Crystal; Case; Functional; Remark; Result
rutile TiO2 with 2 Sc for Ti and 1 O vacancy in 8 formula units; lowest arrangement found, (101) film clamped to the lattice of RuO2, space group P1; r2SCAN+rVV10; not checked against measurements; "energy of the strained cell relative to the stress-free cell 50.3 meV per formula unit; average biaxial stress (+ tensile, − compressive) -9.1 GPa; film in-plane strain set through the basal cell parameter (positive in tension) -3.69 %; in-plane misfit strain from the c lattice constant (tensile positive) 1.68 %"
rutile TiO2 supercell (8 formula units) containing 1 oxygen vacancy and 2 Al substituting for Ti; film orientation: (101), in-plane lattice: clamped to MoO2, space group: P1, configuration: lowest in energy found; DFT-LDA; not checked against measurements; "energy of the strained cell relative to the stress-free cell 136.9 meV per formula unit; average biaxial stress (+ tensile, − compressive) 12.7 GPa; film in-plane strain set through the basal cell parameter (positive in tension) 6.89 %; in-plane misfit strain from the c lattice constant (tensile positive) -5.78 %"
perovskite compound LaAlO3; Imma-symmetry film with +2% equibiaxial strain in the (001) plane; DFT (PBEsol); not checked against measurements; "energy of the strained cell relative to the stress-free cell 41.5 meV per formula unit; average biaxial stress (+ tensile, − compressive) 6.3 GPa"
anatase TiO2; (001) film at -3% biaxial strain, space group I41/amd; r2SCAN+rVV10; not checked against measurements; "energy of the strained cell relative to the stress-free cell 57.1 meV per formula unit; average biaxial stress (+ tensile, − compressive) -8.8 GPa"
anatase TiO2 with 1 Hf for Ti in 8 formula units; (001) film at 0% biaxial strain, space group P-42m; r2SCAN+rVV10; not checked against measurements; "energy of the strained cell relative to the stress-free cell 0.0 meV per formula unit; average biaxial stress (+ tensile, − compressive) 0.0 GPa"
(Al, F) co-doped rutile TiO2 with 1 Al replacing Ti and 1 F replacing O in 8 formula units; film orientation: (101), in-plane lattice: clamped to RuO2, space group: P1, configuration: lowest in energy found; DFT-LDA; "not checked against measurements; for one orientation of the dopants"; "energy of the strained cell relative to the stress-free cell 9.9 meV per formula unit; average biaxial stress (+ tensile, − compressive) -3.9 GPa; film in-plane strain set through the basal cell parameter (positive in tension) -2.36 %; in-plane misfit strain from the c lattice constant (tensile positive) 5.59 %"
perovskite compound LaScO3; pseudomorphic (001) layer, equibiaxial strain -1%, crystal symmetry P21/m; DFT (PBEsol); not checked against measurements; "energy of the strained cell relative to the stress-free cell 11.3 meV per formula unit; average biaxial stress (+ tensile, − compressive) -2.9 GPa"
rock-salt MgO supercell with 4 of its 16 Mg atoms replaced by Be; single SQS, (001) film under 0% biaxial strain, space group P1; r2SCAN+rVV10; not checked against measurements; "energy of the strained cell relative to the stress-free cell 0.0 meV per formula unit; average biaxial stress (+ tensile, − compressive) 0.0 GPa"
rutile phase of TiO2; (100) film clamped to the lattice of SnO2, space group Pnn2; DFT-LDA; not checked against measurements; "energy of the strained cell relative to the stress-free cell 272.0 meV per formula unit; average biaxial stress (+ tensile, − compressive) 15.2 GPa; film in-plane strain set through the basal cell parameter (positive in tension) 3.80 %; in-plane misfit strain from the c lattice constant (tensile positive) 9.34 %"
perovskite SrTiO3 with 1 Zr for Ti in 4 formula units; (001) film at +3% biaxial strain, space group P1; DFT (PBEsol); "not checked against measurements; for one orientation of the dopants"; "energy of the strained cell relative to the stress-free cell 81.6 meV per formula unit; average biaxial stress (+ tensile, − compressive) 5.6 GPa"
perovskite LaLuO3; (001) film at +3% biaxial strain, space group P21/m; r2SCAN+rVV10; not checked against measurements; "energy of the strained cell relative to the stress-free cell 103.0 meV per formula unit; average biaxial stress (+ tensile, − compressive) 7.5 GPa"
perovskite compound BaTiO3; (110) film at -2% biaxial strain, space group Amm2; DFT-LDA; not checked against measurements; "energy of the strained cell relative to the stress-free cell 52.6 meV per formula unit; average biaxial stress (+ tensile, − compressive) -7.7 GPa"
perovskite CaZrO3; (110) film at 0% biaxial strain, space group P-1; DFT (PBEsol); not checked against measurements; "energy of the strained cell relative to the stress-free cell 10.0 meV per formula unit; average biaxial stress (+ tensile, − compressive) -0.3 GPa"
Sr3Ti2O7 (Ruddlesden-Popper); (001) film at +1% biaxial strain, space group Fmm2; DFT (PBEsol); "not checked against measurements; its symmetry isn't settled"; "energy of the strained cell relative to the stress-free cell 28.4 meV per formula unit; average biaxial stress (+ tensile, − compressive) 2.8 GPa"
perovskite compound BaSnO3; pseudomorphic (001) layer, equibiaxial strain 0%, crystal symmetry I4/mcm; DFT (PBEsol); "not checked against measurements; its symmetry isn't settled"; "energy of the strained cell relative to the stress-free cell 0.2 meV per formula unit; average biaxial stress (+ tensile, − compressive) -0.1 GPa"
perovskite compound KTaO3; pseudomorphic (001) layer, equibiaxial strain -1%, crystal symmetry P4mm; DFT (PBEsol); not checked against measurements; "energy of the strained cell relative to the stress-free cell 19.8 meV per formula unit; average biaxial stress (+ tensile, − compressive) -4.9 GPa"
perovskite compound SrZrO3; (001) epilayer, +3% equibiaxial strain, Pnma; DFT-LDA; not checked against measurements; "energy of the strained cell relative to the stress-free cell 116.9 meV per formula unit; average biaxial stress (+ tensile, − compressive) 9.3 GPa"
rutile TiO2; (101) film strained 50% of the way to the lattice of RuO2, space group P21/c; DFT-LDA; not checked against measurements; "energy of the strained cell relative to the stress-free cell 3.7 meV per formula unit; average biaxial stress (+ tensile, − compressive) -2.7 GPa; film in-plane strain set through the basal cell parameter (positive in tension) -1.33 %; in-plane misfit strain from the c lattice constant (tensile positive) 2.71 %"
rutile TiO2 supercell (8 formula units) containing 1 oxygen vacancy and 2 Y substituting for Ti; film orientation: (101), in-plane lattice: clamped to IrO2, space group: P1, configuration: lowest in energy found; DFT (PBEsol); "not checked against measurements; the rutile cell is partly reconstructed"; "energy of the strained cell relative to the stress-free cell 91.5 meV per formula unit; average biaxial stress (+ tensile, − compressive) -3.0 GPa; film in-plane strain set through the basal cell parameter (positive in tension) -5.80 %; in-plane misfit strain from the c lattice constant (tensile positive) 1.10 %"
Ruddlesden-Popper Sr2TiO4; (001) film clamped to the lattice of SrVO3, space group I4/mmm; r2SCAN+rVV10; not checked against measurements; "energy of the strained cell relative to the stress-free cell 39.5 meV per formula unit; average biaxial stress (+ tensile, − compressive) -4.7 GPa; epitaxial strain (biaxial, positive if tensile) -1.49 %"
Al-doped rutile TiO2 with 1 Al replacing Ti and 1 interstitial H per 8 formula units; film orientation: (110), in-plane lattice: clamped to MoO2, space group: P1, configuration: lowest in energy found; DFT-LDA; not checked against measurements; "energy of the strained cell relative to the stress-free cell 163.2 meV per formula unit; average biaxial stress (+ tensile, − compressive) -5.1 GPa; film in-plane strain set through the basal cell parameter (positive in tension) 6.06 %; in-plane misfit strain from the c lattice constant (tensile positive) -5.34 %"
rutile TiO2 with 1 Si for Ti in 8 formula units; (001) film at 0% biaxial strain, space group C2/m; DFT-LDA; not checked against measurements; "energy of the strained cell relative to the stress-free cell 0.0 meV per formula unit; average biaxial stress (+ tensile, − compressive) 0.0 GPa"
8-formula-unit anatase TiO2 cell containing 2 Al_Ti and 1 oxygen vacancy (V_O); lowest arrangement found, (001) film at 0% biaxial strain, space group P-1; DFT (PBEsol); "not checked against measurements; the anatase cell is partly reconstructed"; "energy of the strained cell relative to the stress-free cell 0.0 meV per formula unit; average biaxial stress (+ tensile, − compressive) 0.0 GPa"
rutile phase of TiO2; epitaxial (101) film fully strained on IrO2, P21/c phase; DFT-LDA; not checked against measurements; "energy of the strained cell relative to the stress-free cell 8.2 meV per formula unit; average biaxial stress (+ tensile, − compressive) -3.0 GPa; film in-plane strain set through the basal cell parameter (positive in tension) -2.46 %; in-plane misfit strain from the c lattice constant (tensile positive) 7.55 %"
perovskite compound BaZrO3; pseudomorphic (001) layer, equibiaxial strain -3%, crystal symmetry I4/mcm; r2SCAN+rVV10; not checked against measurements; "energy of the strained cell relative to the stress-free cell 131.1 meV per formula unit; average biaxial stress (+ tensile, − compressive) -9.8 GPa"
perovskite compound NaTaO3; pseudomorphic (001) layer, equibiaxial strain +1%, crystal symmetry P21/m; DFT (PBEsol); not checked against measurements; "energy of the strained cell relative to the stress-free cell 10.4 meV per formula unit; average biaxial stress (+ tensile, − compressive) 2.9 GPa"
Sn-substituted anatase TiO2 (1 Sn on Ti sites per 8 formula units); pseudomorphic (001) layer, equibiaxial strain 0%, crystal symmetry P-42m; r2SCAN+rVV10; not checked against measurements; "energy of the strained cell relative to the stress-free cell 0.0 meV per formula unit; average biaxial stress (+ tensile, − compressive) 0.0 GPa"
perovskite compound SrTiO3; (001) film at +3% biaxial strain, space group Ima2; DFT-LDA; not checked against measurements; "energy of the strained cell relative to the stress-free cell 80.1 meV per formula unit; average biaxial stress (+ tensile, − compressive) 6.7 GPa"
rutile phase of TiO2; (110) film strained 50% of the way to the lattice of WO2, space group Imma; r2SCAN+rVV10; not checked against measurements; "energy of the strained cell relative to the stress-free cell 53.8 meV per formula unit; average biaxial stress (+ tensile, − compressive) -2.6 GPa; film in-plane strain set through the basal cell parameter (positive in tension) 3.31 %; in-plane misfit strain from the c lattice constant (tensile positive) -3.03 %"
Ba2HfO4 (Ruddlesden-Popper); pseudomorphic (001) layer, equibiaxial strain +2%, crystal symmetry P42/ncm; DFT (PBEsol); "not checked against measurements; functionals give different space groups"; "energy of the strained cell relative to the stress-free cell 67.1 meV per formula unit; average biaxial stress (+ tensile, − compressive) 4.4 GPa"
Al-doped rutile TiO2 with 1 Al replacing Ti and 1 interstitial H per 8 formula units; film orientation: (110), in-plane lattice: clamped to IrO2, space group: P1, configuration: lowest in energy found; DFT-LDA; not checked against measurements; "energy of the strained cell relative to the stress-free cell 159.7 meV per formula unit; average biaxial stress (+ tensile, − compressive) 8.3 GPa; film in-plane strain set through the basal cell parameter (positive in tension) -2.19 %; in-plane misfit strain from the c lattice constant (tensile positive) 7.76 %"
Ba3Hf2O7 (Ruddlesden-Popper); pseudomorphic (001) layer, equibiaxial strain +2%, crystal symmetry I4/mmm; r2SCAN+rVV10; "not checked against measurements; functionals give different space groups"; "energy of the strained cell relative to the stress-free cell 139.1 meV per formula unit; average biaxial stress (+ tensile, − compressive) 5.7 GPa"